Within r²SCAN+rVV10, a freestanding ZrO2 membrane with (-111) faces and 5 cation layers, derived from the monoclinic P21/c polymorph (1 H2O(ads) per side per cell, cell area 44 Å²) (remark: this method missed its lab check) is found to have a surface formation energy (mean of both faces, relative to the crystal and free H2O at 0 K) of 0.80 J m⁻² and an adsorption energy per H2O relative to the bare film (negative if favorable) of -1.560 eV. Within r²SCAN+rVV10, a vacuum-separated HfO2 (111) slab containing 5 cation planes and constructed from the non-centrosymmetric orthorhombic structure (space group Pca2_1) (c-axis polarization, 1×2 surface periodicity, positive face gaining and negative face losing 1 O²⁻ per 90 Å²) (remark: not checked against measurements) is found to have a surface formation energy (mean of both faces) of 1.69 J m⁻², an energy above the bulk monoclinic (P21/c) polymorph of 519.7 meV per cation, an energy of the parent bulk crystal relative to the bulk monoclinic (P21/c) phase of 44.8 meV per cation, a reaction energy per pair of charges placed on the surfaces, relative to the clean slab (negative if favourable) of -0.776 eV, a ΔE_vac (P+ surface minus P− surface) of 0.25 eV and an ionisation energy change ΔIE from the bare film (bulk band-edge reference, two-face average) of -0.08 eV. a freestanding Hf0.5Zr0.5O2 membrane with (-101) faces and 8 cation layers, derived from the monoclinic P21/c polymorph (layer-by-layer Hf/Zr alternation, 1 O-to-NH substitution(s) per surface in a 35 Å² cell) was studied in PBEsol on r²SCAN+rVV10 geometries (remark: not checked against measurements), where its surface formation energy (mean of both faces, relative to the crystal and free NH3 and H2O at 0 K) equals 1.85 J m⁻², its E_rel w.r.t. bulk monoclinic P21/c, NH3(g) and H2O(g) at 0 K equals 506.2 meV per cation and its reaction energy relative to the bare film per O replaced by NH, with NH3 consumed and H2O released (negative if favorable) equals 0.982 eV. Within LDA on r²SCAN+rVV10 geometries, a substrate-free TiO2 film (tetragonal rutile, P42/mnm) with (110) orientation and 4 layers of cations (in-plane lattice constants optimized, areas taken before relaxation, unpassivated) (remark: not checked against measurements) is found to have a surface formation energy (mean of both faces) of 0.73 J m⁻² and a vacuum-level difference ΔE_vac between the two sides (absolute value) of 0.00 eV.